Computed values

Crystal & Symmetry & Case & Theory & Remark & Result \\
\hline
amorphous In-Ga-Zn oxide (In:Ga:Zn = 1:1:4) & - & Zn atom (bonded to 5 O; 2.67 Å from the defect) at an O vacancy holding two H (charge +2; as one H on metal and a hydroxyl; the missing O was bonded to 2 Ga and 1 Zn; nearest metals Ga at 1.8 Å, Zn at 1.9 Å, Ga at 2.0 Å, Ga at 3.2 Å and Ga at 3.4 Å) & HSE06 on r2SCAN geometries & such values missed their lab check; a learned potential made the glass & C_Q (e²qQ/h) of ⁶⁷Zn 8.9 MHz \\
monoclinic HfO2(001) between TaC(001) electrodes & - & Ta atom (bonded to 6 C at 2.20 to 2.27 Å; 4.4 Å into the electrode from the electrode's outer plane) in a stack & r2SCAN ΔSCF & atoms' shifts narrowly missed their lab check; one small model of the interface & Fermi-referenced Ta 4f binding energy of the solid minus the vacuum-referenced value for TaF5 gas -11.99 eV; Ta 4f chemical shift from the mean binding energy in the electrode interior -0.01 eV \\
amorphous SiO2 with 4.1 OH per nm² & - & reaction [C2H3O2]* + Ru(tmm)(CO)3 → [C2H3O2]Ru(tmm)(CO)2* + CO (Ru(tmm)(CO)3 = tricarbonyl(trimethylenemethane)ruthenium) at a full inhibitor layer of acetic acid (bound by AcOH + OH* → C2H3O2* + H2O; 3.4 per nm²), less one molecule per cell,, 1.45 nm² cell, gas at 10 Pa & transition-state theory on r2SCAN+rVV10 & not checked against measurements; an unconfirmed saddle; one patch of a glass that a learned potential made; the slab has a lower form; with estimated vibrations & log10 of the attempt frequency for reaction from the adsorbed state in s⁻¹ at 250 °C 12.5; log10 of the rate constant from the adsorbed state in s⁻¹ at 250 °C -5.7 \\
gaseous CH2SH⁺ & - & singlet, cation of: sulfanylmethyl radical & ωB97X-D3(BJ) & - & net charge on the CH2 group from Hirshfeld population analysis 0.42 e; net charge on the SH group from Hirshfeld population analysis 0.58 e \\
a rearranged form of amorphous Si3N4 with F and NH, after replacing 3.4 N per nm² by 3 F each & - & 1.16 nm² cell & r2SCAN+rVV10 & a rebuilt layer, which a real surface needn't reach; from a provisional projection; one patch of a glass that a learned potential made & initial-state average ICOHP of the back bonds to N left unbroken, for surface Si that gains 1 added F neighbors -8.03 eV; mean ICOHP of the intact Si–N back bonds after modification, for surface Si bonded to 1 added F -7.90 eV \\
clean (100) surface of TiN & - & reaction Ru(EtCp)2 → C14H17Ru* + H* (by C-H scission, on the surface's metal atoms; Ru(EtCp)2 = bis(ethylcyclopentadienyl)ruthenium) at a full inhibitor layer of hexanethiol (bound by HexSH → C6H13S* + ½ H2; 5.6 per nm²), less one molecule per cell,, surface cell area 1.78 nm², p = 10 Pa & transition-state theory on optB88-vdW//r2SCAN+rVV10 & not checked against measurements; from a constrained structure, not a true saddle; with estimated vibrations & Arrhenius activation energy referenced to the adsorbed state at 250 °C 3.17 eV; log10 of the rate constant from the adsorbed state in s⁻¹ at 250 °C -17.1; lg of the reactive collision probability at the surface at 250 °C -27.8 \\
the second transition state in the aqueous cleavage of the Si-Si bond of Si(OH)F-Si on an edge of a ten-atom cage cut from silicon and capped with H, as on a (100) face (a cluster model of silicon) by HF2⁻ & - & 3 further explicit waters, etchant at 1 mol/L, associative path; at this point: Si-Si breaks & ωB97M-V/SMD//B3LYP-D4 & - & bond order (Wiberg) of the Si–Si linkage to the departing fragment 0.08; charge of the central Si in Knizia's intrinsic atomic orbital scheme 1.63 e; leaving Si atom charge (IAO) -0.43 e \\
the reaction Mo(NH2)Cl4* → Mo(NH)Cl4* + H* on Mo/N-terminated β-Mo2N(001) & - & - & rev-vdW-DF2 & this method missed its lab check & energy barrier for the surface reaction from the adsorbed initial state 1.28 eV \\
gas-phase dissociative ionization e⁻ + Al(nPr)Cl → AlCl⁺ + nPr + 2 e⁻ & - & - & ωB97M-V//ωB97X-D3(BJ) & not checked against measurements & thermodynamic threshold (T = 0 K) 10.43 eV \\
InGaZnO4 quenched into the amorphous state at 3 K ps⁻¹ & - & O atom (bonded to 1 In and 3 Zn; 3.48 Å from the defect) at interstitial H (charge +1; as a hydroxyl; nearest metals Zn at 2.4 Å, In at 2.7 Å, Zn at 2.9 Å, Ga at 3.0 Å and Zn at 3.0 Å) & HSE06 on r2SCAN geometries & such values missed their lab check; a learned potential made the glass; includes a lasting rearrangement of the glass & NQCC C_Q for ¹⁷O -1.77 MHz \\
clean W(110) & - & reaction [C2H5S]* + HfCl4 → Cl* + [C2H5S]HfCl3* at a full inhibitor layer of diethyl sulfide (bound by Et2S → C2H5S* + C2H5*; 2.7 per nm²), 1.48 nm² surface unit cell & optB88-vdW//r2SCAN+rVV10 & not checked against measurements & reaction energy with the products still adsorbed, referenced to the separated reactants -0.53 eV \\
tetragonal P42/nmc Hf0.5Zr0.5O2 co-doped with Ga on 6.25% of cation sites and F on 3.12% of anion sites & - & σ = 0, single SQS configuration, Hf15Zr15Ga2O62F2 & HSE06 on r2SCAN+rVV10 geometries & the same calculation in r2SCAN+rVV10 missed its lab check & energy difference from the polar Pca2_1 phase, E − E(Pca2_1) 30.4 meV per formula unit \\
Al_Si in ScSi(010) (Sc-terminated, site depth 2.1 Å) & - & axes c < a < b & rev-vdW-DF2 & this method missed its lab check on pure metals; run without spin, though it may be magnetic; reference state: run without spin, though it may be magnetic & segregation energy E_seg with respect to the same type of site at a depth of 5.4 Å (negative if this site is favoured) -0.11 eV \\
surface-bound HBr on silicon-terminated Mo3Si(110) & - & - & r2SCAN+rVV10//rev-vdW-DF2 & the same calculation in rev-vdW-DF2 missed its lab check; some starts fell apart, so it may be short-lived & adsorbate binding energy (negative = attractive) -0.39 eV \\
the aqueous cleavage of the Ge-N bond of Ge(OH)3-NHGe(OH)3 (a cluster model of the oxidised surface of a nitride of Ge) by OH⁻ & - & 3 further explicit waters, etchant at 1 mol/L, associative path & ωB97M-V/SMD//B3LYP-D4 & this method missed its lab check & electronic energy of the pre-reaction complex with respect to the separated reactants -98.7 kJ mol⁻¹; TS1 electronic energy relative to infinitely separated reactants (Ge-O bond forming, H transferring) -73.7 kJ mol⁻¹; electronic energy of formation of the first intermediate (adduct) from the isolated reactants -110.9 kJ mol⁻¹; electronic energy of TS2 (H transfer) relative to the separated reactants -68.7 kJ mol⁻¹; electronic energy of the second intermediate (adduct) relative to the isolated reactants -114.0 kJ mol⁻¹; TS3 electronic energy (H transfer, vs. free reactants) -89.8 kJ mol⁻¹ \\
protonation of adsorbed acac by N2H4* to form Hacac* and NH2NH* on Rh(211) & - & Hacac: acetylacetone (enol), acac: acetylacetonate & harmonic transition-state theory on r2SCAN+rVV10//rev-vdW-DF2 & the same calculation in rev-vdW-DF2 missed its lab check on barriers; a lower minimum lies just before the saddle; the slab's lower magnetic state isn't used & lg(k_f/s⁻¹) at 200 °C, site-normalised, unit coverages 7.5; lg(k_f/s⁻¹) at 300 °C, site-normalised, unit coverages 8.1; lg(k_f/s⁻¹) at 400 °C, site-normalised, unit coverages 8.6 \\
Br_Co in CoSi2(111) (Si-terminated, site depth 3.8 Å) & - & - & BEEF-vdW on rescaled rev-vdW-DF2 geometries & the same calculation in rev-vdW-DF2 missed its lab check on pure metals; the thin clean slab is slightly more stable with its upper planes slid & substitution energy with Br referenced to HBr(g) − ½ H2(g) and Co to ferromagnetic bulk Co 4.29 eV \\
Si(111) terminated with one F per outermost Si atom & - & etch step (*Si)3Si• + FNO(g) → (*Si)3SiF + NO(g) (the dangling bond taking F from FNO), surface unit cell of 1.15 nm² & RPBE//r2SCAN+rVV10 & r2SCAN+rVV10 missed its lab check on barriers; no saddle was found; semilocal DFT tends to lower or remove radicals' barriers & highest overall barrier between any state and a later state, with the desorption step counted 0.00 eV \\
SiO2 on Si(001) (model 3) & - & Si atom (bonded to 4 Si at 2.36 to 2.43 Å; 0.5 Å into the Si from the interface) in a stack & r2SCAN ΔSCF on HSE06 geometries & atoms' shifts narrowly missed their lab check; one small model of the interface; the frozen core made Si's shifts 12% too large in test molecules & E_B − ⟨E_B⟩ for Si 2p (average taken inside the Si layer) 0.09 eV \\
cubic Ni3Si & Pm-3m & B trapped at a vacancy of Ni & r2SCAN & not checked against measurements & log10 of the vacancy concentration per host atom required to trap 50% of the B at 100 °C -22.5; log10 of the vacancy concentration per host atom required to trap 50% of the B at 400 °C -13.3; log10 of the vacancy concentration per host atom required to trap 50% of the B at 800 °C -9.1 \\
CH3C(CH)OH adsorbed on the Al/Rh-terminated RhAl(110) surface & - & - & r2SCAN+rVV10//rev-vdW-DF2 & the same calculation in rev-vdW-DF2 missed its lab check & formation energy relative to CH4(g), H2O(g) and H2(g) 2.91 eV \\
amorphous Ga-Zn oxide (Ga:Zn = 1:5) & - & O atom (bonded to 4 Zn; to 5 Zn without the defect; 3.94 Å from the defect) at an O vacancy holding one H (charge -1; as H on metal; the missing O was bonded to 4 Zn; nearest metals Zn at 1.8 Å, Zn at 1.8 Å, Zn at 2.2 Å, Zn at 2.7 Å and Zn at 3.3 Å) & r2SCAN & such values missed their lab check; a learned potential made the glass; metals trap two of the electrons, and in HSE06 such forms are almost never as stable as charge +1; the sign means little, as η is near 1 & NQCC C_Q for ¹⁷O -1.96 MHz; EFG asymmetry parameter η 0.91 \\
trigonal Mg3Au & P-3c1 & r2SCAN-relaxed structure & r2SCAN+SOC + Boltzmann transport with a constant mean free path & the same calculation in r2SCAN missed its lab check & apparent carrier conc. n_Hall at 295 K (from magnitude of avg. R_H) 4.40 ×10²² cm⁻³; μ_Hall/ℓ (T = 295 K, MFP ℓ in nm) 0.787 cm² V⁻¹ s⁻¹ \\
van der Waals stack of 5 MoS2 sheets in the order AbA, BcB, AbA, CaC, AbA & - & sites labeled bottom to top, uppercase for anions and lowercase for cations & rev-vdW-DF2 & not checked against measurements & ⟨φ⟩_2 − ⟨φ⟩_1 (layer averages of the electrostatic potential at the atoms, numbered from the lowest layer) -51.1 mV; ⟨φ⟩_3 − ⟨φ⟩_2 (layer averages of the electrostatic potential at the atoms, numbered from the lowest layer) 61.4 mV; ⟨φ⟩_4 − ⟨φ⟩_3 (layer averages of the electrostatic potential at the atoms, numbered from the lowest layer) 61.8 mV; ⟨φ⟩_5 − ⟨φ⟩_4 (layer averages of the electrostatic potential at the atoms, numbered from the lowest layer) -70.1 mV \\